Calculated properties

L12 TiAl3 (Pm-3m), (111) surface, 6.8 Å film
functional: PET-OMat-S (machine-learned potential)
E$_{surf}$: 1.08 J/m2

CsCuCoS$_2$ (I-4m2), (1 0 0) facet, thickness t = 7.7 Å
functional: MACE-MPA-0 (machine-learned potential)
E$_{surf}$: 0.26 J/m2

ordered PbSn$_2$S$_{1.5}$Se$_{1.5}$ (P-3m1), (10-10) facet, thickness t = 7.2 Å
functional: r2SCAN+rVV10
E$_{surf}$: 0.40 J/m2

aluminium arsenide, (1 1 0) facet, thickness t = 16.1 Å
functional: r²SCAN
E$_{surf}$: 0.86 J/m2